First-principles data

r2SCAN+rVV10 gives TlTeBrCl6 (No. 156) a magnetic moment per atom of 0.00 μB per atom.

r²SCAN predicts that Pb4CuO5 (No. 11) has a magnetic moment per atom of 0.00 μB per atom.